compound  space group  theory  result
Al₂LaSr₂Sb₄  C2/m, monoclinic  r2SCAN+rVV10  mean Bader basin volume (Sr) 21.9 Å³; mean Bader basin volume (La) 23.9 Å³; mean Bader basin volume (Al) 12.8 Å³; mean Bader basin volume (Sb) 46.4 Å³
AlZn₅Ag₂  Pbam, orthorhombic  DFT (r2SCAN)  mean Bader basin volume (Ag) 18.5 Å³; mean Bader basin volume (Zn) 14.4 Å³; mean Bader basin volume (Al) 12.0 Å³
Ge  P43212  DFT (r2SCAN)  mean Bader basin volume (Ge) 20.9 Å³
AcCrO4Cl  C2/m  DFT (r2SCAN)  mean Bader basin volume (Cr) 7.2 Å³; mean Bader basin volume (Ac) 22.1 Å³; mean Bader basin volume (Cl) 33.3 Å³; mean Bader basin volume (O) 17.3 Å³
C₁₄H₁₃CuN₂O₆P  P1̄, triclinic  r2SCAN+rVV10  mean Bader basin volume (N) 12.1 Å³; mean Bader basin volume (H) 4.9 Å³; mean Bader basin volume (Cu) 10.3 Å³; mean Bader basin volume (C) 9.5 Å³; mean Bader basin volume (P) 3.4 Å³; mean Bader basin volume (O) 17.3 Å³
NiLa₃SiS₇  P1, triclinic  DFT (r2SCAN)  mean Bader basin volume (La) 20.9 Å³; mean Bader basin volume (Ni) 12.9 Å³; mean Bader basin volume (Si) 5.4 Å³; mean Bader basin volume (S) 27.2 Å³
Al₃PdZr₃Si₂  P6̄2m, hexagonal  DFT (r2SCAN)  mean Bader basin volume (Zr) 15.0 Å³; mean Bader basin volume (Pd) 28.1 Å³; mean Bader basin volume (Al) 9.4 Å³; mean Bader basin volume (Si) 25.7 Å³
MgBa₂Te₃  Pnma, orthorhombic  r2SCAN+rVV10  mean Bader basin volume (Ba) 29.5 Å³; mean Bader basin volume (Mg) 7.3 Å³; mean Bader basin volume (Te) 52.3 Å³